r2SCAN gives nitrogen replacing carbon (N_C) (site 2 of 3) in Ti6C5F (C2/m, no. 12) (substituted fraction x = 1/20) a density of electronic states g(E) within roughly 0.4 eV on either side of the Fermi level of 0.318 states/eV per atom.

rev-vdW-DF2 predicts that a two-dimensional structure of GeSb2SeTe3 (Pm, no. 6) (1-layer-thick film) (remark: doubtful) has an IP of 5.51 eV.

N12 predicts that InCoSc2 (P4/mmm, no. 123) has a magnetic moment of 0.16 μ_B/atom.

PBEsol gives titanium replacing barium (Ti_Ba) in ZrBaO3 (I4/mcm, no. 140) (substituted fraction x = 1/6) a total spin moment m_s of the cell of 1.998 μ_B and a largest atomic spin magnetic moment of 1.021 μ_B.

r²SCAN+D3(BJ) gives 1T-SiTe2 (P-3m1, no. 164) a density of electronic states g(E) within roughly 0.4 eV on either side of the Fermi level of 0.388 states/eV per atom.

HSE03 gives a neutral Ti-on-Ta antisite in TiTa2NbMo4 (R-3m) (32-atom cell) a density of electronic states g(E) within roughly 0.4 eV on either side of the Fermi level of 0.942 states/eV per atom.

r2SCAN gives a (001) slab of La2AsSe (I41/amd, no. 141) (12.1-Å-thick slab) (remark: doubtful) a vacuum work function of 2.59 eV.

PBEsol predicts that the (001) surface of Hf2CrN3 (I4/mmm) (19.7 Å film) has a specific surface energy of 1.07 J/m^2.

PET-OMat-S (machine-learned potential) gives ZnRbP (P63/mmc, no. 194) an incompressibility of 35 GPa.

r2SCAN gives AuAsTe (Pnma, no. 62) a density of electronic states g(E) within roughly 0.4 eV on either side of the Fermi level of 0.283 states/eV per atom.

PBEsol predicts that a (111) slab of Co6BSn2 (Fm-3m, no. 225) (17.2-Å-thick slab) has a magnetic moment of 0.37 μ_B/atom.

r2SCAN gives gallium replacing silicon (Ga_Si) (site 1 of 2) in Ti2SiMoC4 (P3m1, no. 156) (substituted fraction x = 1/6) a substitution energy of 0.52 eV.